{"formula": "AuSb2F12", "sg": "P-1", "case": "neutral F vacancy (site 6 of 6), 30-atom cell", "xc": "r2SCAN+D3(BJ)", "remark": "doubtful: the average over energy may be far from the value at the Fermi level itself, and can even change the other way", "DOS within ~0.4 eV of EF [states/eV per atom]": 0.190}
{"formula": "Ba4Ni", "sg": "Fdd2", "case": "neutral Ba vacancy (13-fold site), 30-atom cell", "xc": "r2SCAN meta-GGA", "DOS within ~0.4 eV of EF [states/eV per atom]": 0.971}
{"formula": "SrCa2Pd2", "sg": "P4/mbm", "case": "neutral Pd vacancy, 30-atom cell", "xc": "r2SCAN+D3(BJ)", "DOS within ~0.4 eV of EF [states/eV per atom]": 0.455}
{"formula": "Hf4TiCN4", "sg": "I4/m", "case": "neutral N interstitial, 30-atom cell", "xc": "DFT (PBEsol)", "DOS within ~0.4 eV of EF [states/eV per atom]": 0.316}
{"formula": "ScPdGa5", "sg": "P4/mmm", "xc": "r2SCAN+rVV10", "DOS within ~0.4 eV of EF [states/eV per atom]": 0.310}
{"formula": "PtPdSi", "sg": "Pnma", "case": "Au substituting for Pd, 1 in 8", "xc": "HSE06 hybrid DFT", "DOS within ~0.4 eV of EF [states/eV per atom]": 0.109}
{"formula": "Sc6As5Se", "sg": "No. 12", "xc": "r2SCAN+rVV10", "DOS within ~0.4 eV of EF [states/eV per atom]": 0.206}
{"formula": "Sr2AgSn5", "sg": "No. 107", "xc": "r2SCAN meta-GGA", "DOS within ~0.4 eV of EF [states/eV per atom]": 0.378}